DFT results

Crystal; Symmetry; Method; Result
TiV₂Sn; No. 40; r2SCAN; "nearest-neighbour Ti–V distance 2.54 angstrom; V–V nearest-neighbor distance 2.54 angstrom; nearest-neighbour V–Sn distance 2.82 angstrom"
Mg₂Co₂Al; No. 71; r2SCAN; "Co–Co nearest-neighbor distance 2.36 angstrom; nearest-neighbour Co–Al distance 2.40 angstrom; nearest-neighbour Mg–Co distance 2.68 angstrom"
Na₂ZnS₂; No. 72; r2SCAN; "nearest-neighbour Zn–S distance 2.36 angstrom; nearest-neighbour Na–S distance 2.77 angstrom"
Mg₅Ag₄Bi; No. 123; r2SCAN; "nearest-neighbour Mg–Ag distance 2.86 angstrom; nearest-neighbour Mg–Bi distance 3.33 angstrom"